Simulation summary

Within PET-MAD, by classical dynamics at 300 K, baddeleyite (ZrO2) (temperature: 1000) is found to have a linear thermal expansion coefficient at 300 K from molecular dynamics with a universal interatomic potential of 8.3 ppm/°C.
Within PET-OMat, by classical dynamics at 300 K, the lithium mercury manganese selenide Li4Hg29Mn2Se32 (Cmm2) (temperature: 1200) is found to have a linear thermal expansion coefficient at 300 K from molecular dynamics with a universal interatomic potential of 12.0 ppm/°C.
6H-GaAs (P63mc) (temperature: 1200) was studied in PET-MAD, by classical dynamics at 300 K, where its linear thermal expansion coefficient at 300 K from molecular dynamics with a universal interatomic potential equals 8.0 ppm/°C.
Hf9C4N6 (P-1) (temperature: 1600) was studied in PET-MAD, by classical dynamics at 300 K, where its linear thermal expansion coefficient at 300 K from molecular dynamics with a universal interatomic potential equals 8.4 ppm/°C.